Simulation summary

Formula & Space group & Case & Theory & Remark & Result \\
\hline
chalcopyrite silver indium sulfide & I-42d & substitutional Cr on the Ag site & the study of a defect (r²SCAN, along one configuration coordinate) & - & full width at half-maximum (FWHM) of the defect-related PL band at 300 K 0.24 eV; HR factor of the defect 7.9 \\
Sb4Se3S3 & Pmc21 & substitutional vanadium on the Sb site & the study of a defect (r²SCAN+rVV10, along one configuration coordinate) & - & full width at half-maximum (FWHM) of the defect-related PL band at 300 K 0.36 eV; HR factor of the defect 17.4 \\
Zn3WN4 & Pmn21 & - & HSEsol & - & formation energy from the elements -0.36 eV atom⁻¹ \\
V3CAs & Cmcm & neutral C vacancy, C-rich & r2SCAN meta-GGA & - & E_f 1.42 eV \\
WSb2O6 & P-1 & - & r2SCAN meta-GGA & - & incompressibility 54 GPa \\
YMgNi & Cmcm & - & r2SCAN meta-GGA & - & formation energy from the elements -0.29 eV atom⁻¹ \\
Rh2O3(II)-type Fe2O3 & Pbcn & - & r²SCAN+U (on a learned potential's structures, which DFT didn't relax again where its forces were small, with any size correction from that potential's own relaxations) & - & activation energy for oxygen migration by the vacancy mechanism along the most favourable path 0.85 eV \\
Y2BeC2 & I4/mmm & - & r²SCAN+rVV10 & - & incompressibility 112 GPa \\
monoclinic cadmium orthotellurate & - & neutral Cd vacancy & r2SCAN meta-GGA & - & total magnetic moment change ΔM upon vacancy formation 1.95 Bohr magnetons \\
Ga4GeSb2Te(110) slab & I-42m & - & r²SCAN+rVV10 & - & surface energy γ 0.70 J/m2 \\
Y24Cu7CoO48 & P-1 & - & r²SCAN+U & - & crystal density 5.49 g cm⁻³; E_compound − E_competing phases 35 meV atom⁻¹ \\
HfZnAl & Imma & - & r2SCAN meta-GGA & - & volume 16.5 Å^3/atom \\
SmTiCo11 & Imm2 & (001) surface & r2SCAN meta-GGA & - & surface energy γ 2.25 J/m2 \\
Cd2OS & Pna21 & - & DD-r²SCANH with spin-orbit coupling & - & calculated band gap 2.05 eV \\
BeGeAsP & Cc & - & r2SCAN meta-GGA & - & r2SCAN electronic dielectric constant 10.37 \\
AgMg2AlSe4(101) slab & I-42m & - & r2SCAN meta-GGA & - & surface energy γ 0.53 J/m2 \\
AgSn2Se3(111) slab & C2/m & - & r²SCAN+rVV10 & - & surface energy γ 0.44 J/m2 \\
chalcopyrite AgAlS2 & I-42d & - & r²SCAN+rVV10, without spin-orbit coupling, averaged at 300 K, over all directions & - & avg. mh* 2.13 m_e \\
Al7C3N3 & P63mc & - & r2SCAN meta-GGA & - & shear modulus μ 125 GPa; elastic modulus 306 GPa \\
Sm2PdGa3 & Cm & neutral Pd vacancy & r2SCAN meta-GGA & 4f moments left out & total magnetic moment change ΔM upon vacancy formation 0.00 Bohr magnetons \\
Ti3Zn2O & P4132 & - & r2SCAN meta-GGA & the magnetic order is undecided & magnetic moment per atom 0.26 μB per atom \\
YGe3 & Pm-3m & - & r2SCAN meta-GGA & - & mean energy for a set of vacant lattice sites -0.12 eV \\
HfZrOs2 & Fm-3m & - & r2SCAN meta-GGA & - & formation energy from the elements -0.70 eV atom⁻¹ \\
Bi7Ta3O18 & C2/m & - & HSE06 hybrid DFT & - & calculated minimum direct band gap 3.68 eV \\